Calculated properties

[PET-OMAD-S (machine-learned potential)] (11-20) Ti2SnN surface (space group P63/mmc), slab thickness = 4.7 Å: γ_surf = 1.75 J m-2
[TASK] AgZnAsO4 (space group I-4): theoretical direct gap Eg,dir = 2.907 eV
[PET-OMat-S (machine-learned potential)] K2AcBiSe4 (space group P2/m), neutral Bi vacancy defect (Vac_Bi), 32-atom supercell, referenced to the pure elements: formation enthalpy = 4.54 eV
[rev-vdW-DF2] V8Rh (space group I4/mmm), neutral V vacancy (next to 8 V), 27-atom cell, Rh-rich (remark: doubtful: it includes the strain energy of another functional's geometry): formation enthalpy = 2.68 eV
[r2SCAN] α-Sr2VO4 (space group I4/mmm), Mo substituting for V, 1 in 5: density of states N(E) averaged over approximately EF ± 0.4 eV = 0.220 states/eV per atom, spin polarization near the Fermi level = 74.72 %, total spin moment per cell = 5.869 Bohr magnetons, largest single-site spin moment (m_max) = 1.055 Bohr magnetons
[rVV10] Li2RuBr6 (space group P-31m), 2D sheet, 2 ML: cleavage energy = 0.29 J m-2
[HSE06] Pb3S2Se (space group C2/c), I substituting for Se, 1 in 6: theoretical largest spacing between adjacent energy levels near the Fermi level = 0.878 eV, theoretical HOMO-LUMO gap = 0.000 eV
[r2SCAN] TiMnCoGa (space group F-43m), neutral Ga on the Ti site (Ga_Ti), periodic cell with 32 atoms (remark: doubtful): density of states N(E) averaged over approximately EF ± 0.4 eV = 0.681 states/eV per atom, spin polarization near the Fermi level = -33.90 %, total spin moment per cell = 35.48 Bohr magnetons, largest single-site spin moment (m_max) = 3.613 Bohr magnetons
[PBEsol] (001) ZrTiPd surface (space group P4/nmm), slab thickness = 10.5 Å: γ_surf = 2.42 J m-2
[LDA] Hf3S2SeTe3, neutral S vacancy defect (Vac_S) in a sheet, periodic cell with 36 atoms (remark: doubtful): WF = 4.71 eV
[PBEsol] Ni5AlSe2, neutral Ni on the Al site (Ni_Al) in a sheet, 32-atom supercell, referenced to the pure elements (remark: doubtful): formation enthalpy = 2.76 eV
[HSE06] NbRhCuIn (space group F-43m) (remark: doubtful: it includes the strain energy of another functional's geometry): formation energy from the elements = -0.36 eV atom⁻¹
[PBEsol] wolframite-type NiMoO4 (space group P2/c), Li substituting for Ni, 12.5% Li (remark: not the ground state): total spin moment per cell = 13 Bohr magnetons, largest single-site spin moment (m_max) = 1.394 Bohr magnetons
[SevenNet-0 (machine-learned potential)] K2B2S7 (space group P-1), neutral S vacancy (site 2 of 4), 44-atom cell, from the pure elements: formation enthalpy = 0.33 eV
[PBEsol] ordered Mg0.25Zn0.75O (space group P21/m), neutral Zn vacancy defect (Vac_Zn) (site 1 of 3), 32-atom supercell, referenced to the pure elements: formation enthalpy = 4.40 eV
[sX-LDA] Ca6Sn2O (space group Fm-3m): theoretical band gap = 0.33 eV